{"compound": "hydroxylated monoclinic HfO2(-111), with 2.3 terminal OH and 2.3 bridging OH per nm²", "system": "surface O atom (bonded to 2 Hf, and to Al of the adsorbate; 0.7 Å below the adsorbate-free surface's top heavy atom) beside the adsorbed product of the step O-H* + AlMe3 → O-AlMe2* + CH4, coverage 0.76 per nm²", "method": "r²SCAN on r²SCAN+rVV10 geometries", "remark": "the product may have lower forms", "ground-state partial charge on O from Bader analysis [e]": -1.43, "Q_Bader of O (final state, incl. core-hole charge) [e]": -0.85}
{"compound": "clean (1̄11) face of ZrO₂ in the monoclinic phase", "system": "O atom (bonded to C and Si, and to Zr of the surface; one of 3 alike) of intact adsorbed Si(OEt)4, at a coverage of 0.75/nm²", "method": "r²SCAN on r²SCAN+rVV10 geometries", "ground-state partial charge on O from Bader analysis [e]": -1.37, "Q_Bader of O (final state, incl. core-hole charge) [e]": -0.80, "ΔN_Bader of the adsorbate (core-hole state minus ground state, overestimates charge transfer)": 0.17, "range of initial-state O 1s core-level shifts among like atoms (max − min) [eV]": 0.27}